r2SCAN+rVV10 gives one H2O molecule in non-crystalline MgSiO₃ (at one cell's bottleneck, in a ring of 1 Mg, 5 Si and 6 O atoms, centred 1.23 Å from the nearest atom of the undisturbed glass, closest contact H to O 1.51 Å) (remark: not checked against measurements; a learned potential made the glass; bonds of the glass change; for the intact gas, which may also react with the glass; one of the path's saddles is unconfirmed, so the barrier may be too low; a lower path may be missing) a barrier to permeation (highest point of the easiest path through the glass, relative to the free gas) of 0.94 eV, a barrier to diffusion (highest point of the easiest path through the glass, relative to the lowest site) of 2.52 eV and a zero-point correction to the barrier to permeation of 0.12 eV. PBE0-D3(BJ) on r2SCAN+rVV10 geometries gives one Ar atom in amorphous Ta3N5 (at one cell's bottleneck, in a ring of 5 Ta and 5 N atoms, centred 0.77 Å from the nearest atom of the undisturbed glass, closest contact Ar to N 2.65 Å) (remark: not checked against measurements; a learned potential made the glass; bonds of the glass change; a lower path may be missing) a barrier to permeation (highest point of the easiest path through the glass, relative to the free gas) of 6.68 eV and a barrier to diffusion (highest point of the easiest path through the glass, relative to the lowest site) of 5.39 eV. r2SCAN on r2SCAN+rVV10 geometries predicts that one NH3 molecule in non-crystalline GeO₂ (at one cell's bottleneck, in a ring of 9 Ge and 9 O atoms, centred 2.01 Å from the nearest atom of the undisturbed glass, closest contact H to O 2.07 Å) (remark: not checked against measurements; a learned potential made the glass; a lower path may be missing) has a barrier to permeation (highest point of the easiest path through the glass, relative to the free gas) of 0.34 eV and a barrier to diffusion (highest point of the easiest path through the glass, relative to the lowest site) of 1.99 eV. r2SCAN+rVV10 predicts that one Ne atom in non-crystalline Zr₂Al₂O₇ (remark: not checked against measurements; a learned potential made the glass; in some cells counted from a lower form of the glass) has a barrier to permeation (highest point of the easiest path through the glass, relative to the free gas, median over 5 cells) of 2.84 eV, a barrier to permeation with zero-point energy (highest point of the easiest path through the glass, relative to the free gas, median over 5 cells) of 2.89 eV, a barrier to diffusion (highest point of the easiest path through the glass, relative to the lowest site, median over 5 cells) of 2.48 eV and a barrier to diffusion with zero-point energy (highest point of the easiest path through the glass, relative to the lowest site, median over 5 cells) of 2.49 eV. r2SCAN+rVV10 predicts that one Ar atom in non-crystalline ZrSiO₄ (remark: not checked against measurements; a learned potential made the glass) has a barrier to permeation (highest point of the easiest path through the glass, relative to the free gas, median over 5 cells) of 2.58 eV, a barrier to permeation with zero-point energy (highest point of the easiest path through the glass, relative to the free gas, median over 5 cells) of 2.61 eV, a barrier to diffusion (highest point of the easiest path through the glass, relative to the lowest site, median over 5 cells) of 2.33 eV and a barrier to diffusion with zero-point energy (highest point of the easiest path through the glass, relative to the lowest site, median over 5 cells) of 2.33 eV. PBE0-D3(BJ) on r2SCAN+rVV10 geometries gives one He atom in amorphous Hf2Si2O5N2 (at one cell's bottleneck, in a ring of 2 Hf, 2 Si, 2 N and 2 O atoms, centred 1.84 Å from the nearest atom of the undisturbed glass, closest contact He to O 2.06 Å) (remark: not checked against measurements; a learned potential made the glass) a barrier to permeation (highest point of the easiest path through the glass, relative to the free gas) of 1.65 eV. rev-vdW-DF2 on r2SCAN+rVV10 geometries predicts that one N2 molecule in non-crystalline Sc₂O₃ (at one cell's bottleneck, in a ring of 4 Sc and 4 O atoms, centred 1.25 Å from the nearest atom of the undisturbed glass, closest contact N to O 2.25 Å) (remark: not checked against measurements; a learned potential made the glass; bonds of the glass change; for the intact gas, which may also react with the glass; one of the path's saddles is unconfirmed, so the barrier may be too low; a lower path may be missing) has a barrier to permeation (highest point of the easiest path through the glass, relative to the free gas) of 3.89 eV and a barrier to diffusion (highest point of the easiest path through the glass, relative to the lowest site) of 2.80 eV. r2SCAN on r2SCAN+rVV10 geometries gives one NO molecule in H-free amorphous silicon oxycarbide with 9 at.% C (Si₄₂C₁₀O₆₄ model) (at one cell's bottleneck, in a ring of 8 Si, 1 C and 7 O atoms, centred 2.29 Å from the nearest atom of the undisturbed glass, closest contact O to O 2.50 Å) (remark: not checked against measurements; the glass is a bond-switching model; the search can miss sites where the gas takes an electron or reacts; the barrier is only a lower bound for its path) a barrier to permeation (highest point of the easiest path through the glass, relative to the free gas) of 0.69 eV and a barrier to diffusion (highest point of the easiest path through the glass, relative to the lowest site) of 0.87 eV. PBE0-D3(BJ) on r2SCAN+rVV10 geometries gives one Kr atom in organosilicate glass (SiCOH) with one methyl group to each Si (modelled as Si22C22O33H66) (at one cell's bottleneck, centred 1.68 Å from the nearest atom of the undisturbed glass, closest contact Kr to H 2.71 Å) (remark: not checked against measurements; the glass is a bond-switching model; the gas only turns or shifts at the saddle; the top is approximate, as no saddle converged) a barrier to permeation (highest point of the easiest path through the glass, relative to the free gas) of 0.40 eV and a barrier to diffusion (highest point of the easiest path through the glass, relative to the lowest site) of 0.59 eV. r2SCAN on r2SCAN+rVV10 geometries predicts that one N2 molecule in non-crystalline Al₃O₃N (at one cell's bottleneck, in a ring of 5 Al, 1 N and 4 O atoms, centred 1.27 Å from the nearest atom of the undisturbed glass, closest contact N to Al 2.04 Å) (remark: not checked against measurements; a learned potential made the glass; bonds of the glass change; for the intact gas, which may also react with the glass; the gas is partly an ion, which semilocal DFT favours; one of the path's saddles is unconfirmed, so the barrier may be too low; a lower path may be missing) has a barrier to permeation (highest point of the easiest path through the glass, relative to the free gas) of 5.63 eV and a barrier to diffusion (highest point of the easiest path through the glass, relative to the lowest site) of 3.03 eV. r2SCAN on r2SCAN+rVV10 geometries gives one Ar atom in non-crystalline GeSe (remark: not checked against measurements; a learned potential made the glass; in some cells the top is approximate, as no saddle converged, or what the saddle joins is unconfirmed, or the barrier is only a lower bound for its path, or a lower path may be missing) a barrier to permeation (highest point of the easiest path through the glass, relative to the free gas, median over 5 cells) of 1.77 eV and a barrier to diffusion (highest point of the easiest path through the glass, relative to the lowest site, median over 5 cells) of 1.53 eV. PBE0-D3(BJ) on r2SCAN+rVV10 geometries predicts that one Xe atom in SiO₂ (amorphous, ordinary density, from bond switching) (at one cell's bottleneck, in a ring of 7 Si and 7 O atoms, centred 2.19 Å from the nearest atom of the undisturbed glass, closest contact Xe to O 2.77 Å) (remark: not checked against measurements; the glass is a bond-switching model) has a barrier to permeation (highest point of the easiest path through the glass, relative to the free gas) of 3.11 eV and a barrier to diffusion (highest point of the easiest path through the glass, relative to the lowest site) of 3.49 eV. r2SCAN+rVV10 gives one NH3 molecule in non-crystalline As₂Se₃ (closest guest–host pair H···Se at 2.35 Å, in one cell's bottleneck centred 2.41 Å from the nearest atom of the glass without the guest) (remark: not checked against measurements; a learned potential made the glass; a lower path may be missing) a barrier to permeation (highest point of the easiest path through the glass, relative to the free gas) of 0.35 eV, a barrier to diffusion (highest point of the easiest path through the glass, relative to the lowest site) of 0.89 eV and a zero-point correction to the barrier to permeation of 0.08 eV. r2SCAN+rVV10 predicts that one N2 molecule in non-crystalline MgAl₂O₄ (remark: not checked against measurements; a learned potential made the glass; in some cells a lower path may be missing, or what the saddle joins is unconfirmed, or the top is approximate, as no saddle converged, or the gas is partly an ion, which semilocal DFT favours) has a barrier to permeation (highest point of the easiest path through the glass, relative to the free gas, median over 5 cells) of 3.79 eV and a barrier to permeation with zero-point energy (highest point of the easiest path through the glass, relative to the free gas, median over 5 cells) of 3.86 eV. r2SCAN on r2SCAN+rVV10 geometries gives one Xe atom in non-crystalline TiSi₂O₆ (at one cell's bottleneck, in a ring of 3 Ti, 6 Si and 9 O atoms, centred 1.66 Å from the nearest atom of the undisturbed glass, closest contact Xe to Ti 2.81 Å) (remark: not checked against measurements; a learned potential made the glass) a barrier to permeation (highest point of the easiest path through the glass, relative to the free gas) of 2.63 eV and a barrier to diffusion (highest point of the easiest path through the glass, relative to the lowest site) of 2.51 eV. rev-vdW-DF2 on r2SCAN+rVV10 geometries gives one Ar atom in non-crystalline InGaZnO₄ (remark: not checked against measurements; a learned potential made the glass; in some cells the gas only turns or shifts at the saddle, or the barrier is only a lower bound for its path, or a lower path may be missing, or the top is approximate, as no saddle converged, or one of the path's saddles is unconfirmed, so the barrier may be too low) a barrier to permeation (highest point of the easiest path through the glass, relative to the free gas, median over 5 cells) of 4.26 eV and a barrier to diffusion (highest point of the easiest path through the glass, relative to the lowest site, median over 5 cells) of 2.59 eV.